{"formula": "Co(CO)3(NO) adsorbate on Si-terminated CoSi2(111) bearing 5.4 Co atoms nm⁻²", "case": "1.12 nm² cell", "xc": "rev-vdW-DF2", "remark": "an adsorbed state may be short-lived; it may split as it lands", "shortest Co–Si bond length between adsorbate and surface [Å]": 2.48, "shortest Co_ads–Co_surf distance [Å]": 2.57, "shortest C–Co bond length between adsorbate and surface [Å]": 1.85, "shortest N–Co bond length between adsorbate and surface [Å]": 1.76, "shortest O–Co bond length between adsorbate and surface [Å]": 1.89, "longest Co–C bond in the adsorbed species [Å]": 2.01}